Calculated properties

hexagonal CdYCu (P-62m, No. 189)
functional: LDA
remark: doubtful: it includes the strain energy of another functional's geometry
ΔE_f: -0.32 eV atom⁻¹